{"compound": "Sc3Sn2Si3", "space_group": "P-62m", "method": "r2SCAN", "remark": "doubtful: the cell and its end members may not have kept one structure", "mixing enthalpy with respect to P-62m Sc3Si5 and P-62m Sc3Sn5 [meV atom⁻¹]": 103.1}
{"compound": "Sc3Sn4Si", "space_group": "P-6", "method": "PET-OMAD-S (machine-learned potential)", "remark": "doubtful: the cell and its end members may not have kept one structure", "mixing enthalpy with respect to P-62m Sc3Si5 and P-62m Sc3Sn5 [meV atom⁻¹]": 27.11}